* N5Nb2Ti3 [#139], +3% uniaxial deformation along [100]: rSCAN DOS near E_F (about ±0.2 eV) 0.454 states/eV per atom
* tetragonal NbRu: PET-OMat-S (machine-learned potential) lowest zone-center optical phonon frequency (negative if imaginary) 142.2 cm^-1
* AgMn [#166]: PET-OMat-S (machine-learned potential) (remark: not the ground state) lowest zone-center optical phonon frequency (negative if imaginary) 102.7 cm^-1
* cesium strontium chloride [#63], ε_biax = +0.75% in the (100) plane: SevenNet-l3i5+D3(BJ) (machine-learned potential) strain energy E_s 0.510 meV atom⁻¹, average of the two in-plane principal stresses (tension taken as positive) 0.314 GPa
* K2PO3F [Pnma], +2.4% uniaxial strain along [100], other dimensions held: r²SCAN avg. NN distance r_NN 1.868 angstrom, shortest P–neighbor distance in the first coordination shell 1.505 angstrom, maximum first-shell bond length around phosphorus 1.653 angstrom
* GaS6Ti2Tl [#25], ε_biax = +1.6% in the (001) plane: GGA-PBEsol (remark: doubtful) lattice constant b 9.567 angstrom, lattice parameter c 4.877 angstrom, mass per unit volume 4.116 g cm⁻³, avg. NN distance r_NN 2.338 angstrom, shortest Ti–neighbor distance in the first coordination shell 2.135 angstrom, maximum first-shell bond length around titanium 2.593 angstrom
* 2H-silicon carbide [#186], initially wurtzite: GFN1-xTB (tight binding) calculated direct band gap 4.218 eV; vs lab value: SiC (3C, F-43m): smallest direct gap 6.0 eV (298 K)
* BiNi2SbY2 [#160], ε_biax = +1.5% in the (0001) plane: PET-OMat-S (machine-learned potential) strain energy E_s 4.796 meV atom⁻¹, average of the two in-plane principal stresses (tension taken as positive) 2.292 GPa